DFT results

Within transition-state theory on HSE06-D3(BJ)//r2SCAN+rVV10, the reaction BCl3 → BCl2* + Cl* on amorphous HfO2 with 6.7 OH/nm² (surface cell area 1.19 nm², p = 10 Pa) (remark: r2SCAN+rVV10 missed its lab check on sticking probabilities; includes a surface proton's move; one patch of a glass that a learned potential made; other bonds change too) is found to have a log10 of the surface reaction rate constant relative to the adsorbed state, k in s⁻¹, T = 250 °C of 11.5.

Within CCSD(T)//ωB97X-D3(BJ), the electron-induced cleavage of a free Fe(CO)2 molecule into neutral Fe(CO), the CO⁺ fragment ion and 2 outgoing electrons (remark: not checked against measurements; some of this molecule's thresholds have a large triples correction; spin-contaminated; a ground state's spin is unsure) is found to have a 0 K thermochemical limit for the reaction of 15.65 eV.

Within r2SCAN+rVV10//rev-vdW-DF2, CHC(CH)N_ads → CHCCH_ads + N_ads on silicon-terminated CoSi2(111) (remark: the same calculation in rev-vdW-DF2 missed its lab check; the surface itself rearranges; a much lower path may exist) is found to have an activation energy from the adsorbed reactant of 1.79 eV.

Within HSE06 on r2SCAN geometries, an extra Y atom in amorphous Si3N4 (charge 0, mean over cells' lowest sites) (remark: not checked against measurements; a learned potential made the glass; the guest binds to a flaw of the glass in some cells; an electronic state is unsure; charge or spin leaves the guest in some cells) is found to have a solution energy relative to a free Y atom of -5.01 eV.

the gas-phase dissociative electron attachment e⁻ + SnEtCl → SnEt⁻ + Cl was studied in PBE0-D3(BJ)//ωB97X-D3(BJ) (remark: not checked against measurements), where its 0 K thermochemical limit for the reaction equals 2.99 eV.

The removal of one surface atom as AlI(g) on initially bare Al(110), after adsorbing 13.3 I per nm² (0.90 nm² cell) was studied in RPBE//r2SCAN+rVV10 (remark: not checked against measurements; a rebuilt layer, which a real surface needn't reach; an upper bound), where its minimum removal energy over the sites sampled, any ligands coming from the surface equals -0.34 eV.

Within r2SCAN ΔSCF on r2SCAN+rVV10 geometries, a C atom (in a molecule with no bond to the surface; bonded to 2 H, O and C) of intact adsorbed SiMe3(OEt) on α-cristobalite SiO2(101) with 4.9 single silanols per nm² (coverage 0.61 per nm²) (remark: its lab check passed, but had no case like this) is found to have a binding energy Eb of the carbon 1s level with respect to the vacuum level of the surface without adsorbates (calibrated to one measured line) of 292.08 eV.

the decomposition of surface-bound SiBr2 to surface-bound SiBr and bromine adatom on Mo(111) was studied in harmonic transition-state theory on r2SCAN+rVV10//rev-vdW-DF2 (remark: the same calculation in rev-vdW-DF2 missed its lab check on barriers; a reactant or product has no intact minimum; further bonds break past the saddle), where its log10 of the forward rate coefficient in s⁻¹ at 200 °C equals 12.0, its log10 of the forward rate coefficient in s⁻¹ at 300 °C equals 12.1, its log10 of the forward rate coefficient in s⁻¹ at 400 °C equals 12.2 and its log10 γ at 300 °C, γ = reaction probability per gas-surface collision equals 0.0.

The reaction O-H* + SnBr4 → O-SnBr3* + HBr (first ligand exchange) on hydroxyl-terminated β-Ga2O3(010), 5.8 terminal OH and 5.8 bridging OH per nm² (1.37 nm² simulation cell) was studied in transition-state theory on rev-vdW-DF2//r2SCAN+rVV10 (remark: r2SCAN+rVV10 missed its lab check on barriers; a higher saddle may lie on the way; a lower path may exist; the products lie above the transition state), where its log10 of the gas-surface reaction rate in s⁻¹ per free site at a reactant gas pressure of 1 Torr and 200 °C equals -0.9, its log10 of the gas-surface reaction rate in s⁻¹ per free site at a reactant gas pressure of 1 Torr and 300 °C equals -0.8, its log10 of the gas-surface reaction rate in s⁻¹ per free site at a reactant gas pressure of 1 Torr and 400 °C equals -0.7, its common logarithm of the rate constant in s⁻¹ for the adsorbed reactant to cross the barrier at 100 °C equals -4.0, its common logarithm of the rate constant in s⁻¹ for the adsorbed reactant to cross the barrier at 200 °C equals -0.4 and its common logarithm of the rate constant in s⁻¹ for the adsorbed reactant to cross the barrier at 300 °C equals 1.9.

Within r2SCAN+rVV10, Si2H6 on a Ge(100)-(2×1) slab whose dimer atoms each carry one H (associative (non-dissociative) adsorption at 0.78 nm⁻²) (remark: not checked against measurements) is found to have an energy of adsorption, negative when adsorption is favorable of -0.37 eV.

Within r2SCAN meta-GGA, hydrogen interstitial (H_i) in a-In-Ga-Zn-O with In:Ga:Zn = 3:2:1 (charge +1, hydroxyl O bonded to Ga at 1.92 Å and In at 2.17 and 2.46 Å, next O at 1.69 Å from H) (remark: a learned potential made the glass; this method's wavenumbers just missed their lab check) is found to have a calculated harmonic O-H stretch frequency of 3064 1/cm, an O–H bond length of 0.998 Å and a q_Bader(H) of 0.63 e.

Within RPBE, the clean Ti-terminated TiN(111) surface with an adsorbed Mn_4 cluster (most favorable adsorption geometry found, cluster unreacted with the surface) (remark: the same calculation in r2SCAN+rVV10 missed its lab check; the program warned about an electronic state; the slab's magnetism may be an artefact) is found to have an island binding energy per atom with respect to well-separated adatoms (> 0 if bound) of 0.24 eV and an adatom detachment energy (one atom, final state an isolated adatom) of 0.23 eV.

SiMe3F adsorbed on bare W(110) (associative (non-dissociative) adsorption at 0.88 nm⁻²) was studied in r2SCAN+rVV10 (remark: this method missed its lab check), where its energy of adsorption, negative when adsorption is favorable equals -0.70 eV.

a bilayer of α-In2Se3-type In2S3 (fourfold side down) on α-In2Se3-type In2S3 (fourfold side up) sliding from AcBbA BcCaB to AcBbA CaAbC stacking (sites lettered from the bottom, anions in capitals) was studied in DFT-LDA (remark: the same calculation in r2SCAN+rVV10 missed its lab check; a layer's own planes slip at some shifts, so it may keep its form only by symmetry), where its FK-model width of a shear domain boundary equals 3.41 nm.

Within HISS, an O vacancy near the interface of Al2O3 on GaN(0001) (2.9 Å into the amorphous Al2O3 from interface 2, the N face, (000-1), of GaN against Al2O3, at a site bonded to 3 Al, Fermi level at the VBM of GaN, against O2 molecules) (remark: one site in one model; includes a wider rearrangement of the stack; a lower structure may be missing; not checked against measurements) is found to have a formation energy of the +2 charge state of 2.05 eV.

decomposition of adsorbed CCHCHC(C)C to adsorbed CCHCHCC and adsorbed atomic carbon on the Ru(0001) surface was studied in optB88-vdW//rev-vdW-DF2 (remark: the same calculation in rev-vdW-DF2 missed its lab check), where its activation energy from the adsorbed reactant equals 0.90 eV.

Within optB88-vdW//rev-vdW-DF2, the reaction Rh(acac)(CO)2* → Rh(acac)(CO)* + CO* on Rh(111) (acac: acetylacetonate) (remark: this method puts whole depositions too far uphill) is found to have a ΔE_rxn (species adsorbed separately) of -0.08 eV.

Within r2SCAN+rVV10, initially bare anatase TiO2(101), after replacing 0.9 O per nm² by S (in-plane supercell area: 1.16 nm2) is found to have a broken back-bond count per simulation cell of 0.0.

gaseous Si(OEt)2 (name: diethoxosilicon) was studied in ωB97M-V without VV10//ωB97X-D3(BJ), where its molecular dipole moment equals 1.92 D.

A surface O atom (bonded to H and Al, and to Ti of the adsorbate; 0.3 Å below the adsorbate-free surface's top heavy atom) beside intact adsorbed TiCl4 on amorphous Al2O3 with 7.2 OH groups/nm² (adsorbate coverage of 0.90 per nm²) was studied in r2SCAN ΔSCF on r2SCAN+rVV10 geometries (remark: its lab check passed, but had no case like this; one small patch, and a learned potential made the glass; the surface is metastable, as it has a lower form), where its binding energy Eb of the oxygen 1s level with respect to the vacuum level of the surface without adsorbates (calibrated to one measured line) equals 537.33 eV, its binding energy offset of the oxygen 1s photoemission peak from the substrate's own peak equals 1.30 eV, its O 1s XPS shift due to initial-state effects, measured from the substrate's own peak equals 0.98 eV and its core-hole screening contribution to the O 1s BE shift relative to the substrate signal equals 0.32 eV.

Within RPBE, F hopping between interstitial positions in α-Ti (path: the lowest for long-range travel) (remark: the same calculation in PBEsol missed its lab check) is found to have a lowest eigenvalue of the saddle-point elastic dipole tensor relative to the orientation-averaged ground state (positive for lattice expansion) of 2.7 eV, a ΔP2 (ΔP1 ≤ ΔP2 ≤ ΔP3), principal values of the saddle-point elastic dipole minus the orientation-averaged ground-state dipole, positive = expansive of 4.0 eV and a largest eigenvalue of ΔPij = Pij(saddle) − ⟨Pij(ground state)⟩ averaged over orientations (positive for lattice expansion) of 4.1 eV.

Within PBEsol on r2SCAN geometries, Co on the C site (CoC) in TaC [#225] (remark: not checked against measurements) is found to have a solution energy of Co relative to bulk Co and diamond of 2.78 eV.

the complexation of aqueous NbO(OH)3(H2O)2 by C3H4O4 to form NbO(C3H2O4)(OH)(H2O)2 plus 2 H2O (ligand, in any protonation state: malonate) was studied in ωB97M-V/SMD//B3LYP-D4 with 12 explicit outer waters plus a DLPNO-CCSD(T) correction found without them (remark: not checked against measurements, and ωB97M-V/SMD's mean absolute error on binding constants is 1.8 log units), where its log K at 25 °C equals 5.8.

Within r2SCAN meta-GGA, YPdPb [#189] (r2SCAN-relaxed structure) is found to have a ballistic-limit conductance per cross-sectional area, current crossing the (0001) plane of 0.438 ×10¹⁵ S/m², a ballistic-limit conductance per cross-sectional area, current crossing the (10-10) plane of 0.162 ×10¹⁵ S/m², a ballistic-limit conductance per cross-sectional area, current crossing the (11-20) plane of 0.160 ×10¹⁵ S/m² and a ballistic-limit conductance per cross-sectional area, current crossing the (10-11) plane of 0.393 ×10¹⁵ S/m².

Within r2SCAN+rVV10, the polar Pca2₁ phase of Hf0.75Zr0.25O2 with 6.25 cat.% Ga and compensating vacancies on 1.56% of O sites (unstressed, one Hf23Zr7Ga2O63 special quasi-random structure, single-domain, long axis labelled 1, positive 3 along the polarization relative to the fluorite parent phase) (remark: not checked against measurements) is found to have an e33 of -1.31 C/m², an e31 of -1.74 C/m², an e32 of -1.59 C/m², an e15 of -0.30 C/m² and an e24 of 0.78 C/m².

N hopping between interstitial positions in CuAl2 [#140] was studied in RPBE on rescaled r2SCAN geometries (remark: not checked against measurements), where its [001] migration barrier ΔE_mig without zero-point vibrational energy (ZPVE) equals 1.51 eV and its activation energy for migration parallel to [001] including r2SCAN zero-point energy equals 1.47 eV.

an isolated neutral Zn–Ru atom pair (spin-polarized (unrestricted), lowest state found) was studied in scalar-relativistic MP2 (remark: unlike r2SCAN's), where its excess of α over β electrons at an interatomic distance of 0.4 Å equals 0.00 and its excess of α over β electrons at an interatomic distance of 2.2 Å equals 2.

V_O defect in amorphous In-Zn oxide, In/Zn = 1/5 (averaged over 8 O sites, each coordinated by 4 Zn) was studied in HSE06 hybrid DFT (remark: a learned potential made the glass; probably too shallow; leaves out levels buried in the valence band; some of its traps are shallow in r2SCAN, and may ionise in a larger cell), where its occupied defect-state KS energy minus CBM energy, charge 0 equals -0.93 eV.

Mo(C6H6)2 adsorbed on amorphous WO3 with an OH density of 4.1 nm⁻², as a model of native W oxide (1.46 nm² periodic slab model) was studied in transition-state theory on rev-vdW-DF2//r2SCAN+rVV10 (remark: not checked against measurements; a structure isn't fully relaxed; an electron probably moves on adsorption; may be too low, as electrons probably enter the slab's coarsely sampled conduction band; one patch of a glass that a learned potential made; the adsorbed molecule is an ion), where its Arrhenius desorption activation energy of the intact molecule at 250 °C equals 1.11 eV, its lg(k_des/s⁻¹), molecular desorption, T = 150 °C equals 3.3, its lg(k_des/s⁻¹), molecular desorption, T = 250 °C equals 5.8, its lg(k_des/s⁻¹), molecular desorption, T = 350 °C equals 7.5 and its lg(k_des/s⁻¹), molecular desorption, T = 450 °C equals 8.7.

Within r2SCAN+rVV10, a rutile cell of 8 TiO2 formula units with 1 Ti replaced with Sc and 1 Li inserted interstitially (lowest-energy configuration found, relaxed to zero stress, space group P1, parent rutile axes with a ≤ b) (remark: not checked against measurements) is found to have a cell length a of 4.600 Å, a b of 4.736 Å, a lattice constant c of 2.964 Å, a volume per formula unit of 32.28 Å^3 and a largest cell-angle deviation Δθ_max from 90° of 1.2 °.

Within B2GP-PLYP-D3(BJ)//ωB97X-D3(BJ), the gas-phase dissociation GaMe2(NC4H8) → GaMe2 + NC4H8 (ligand: pyrrolidino) (remark: not checked against measurements) is found to have a bond cleavage energy at 0 K of 3.45 eV.

The band of the wag of NH2 bonded to Al (one mode per cell) at the reacting site after the step N-H* + HfCl4 → N-HfCl3* + HCl on AlN(10-10) with all Al on-top sites singly occupied by NH2 and all N on-top sites by H (slab model with a cell area of 0.9 nm²) was studied in DFT (PBEsol) (remark: the product may have lower forms; less sure, as it couples to atoms that were held), where its harmonic vibrational frequency equals 499 1/cm.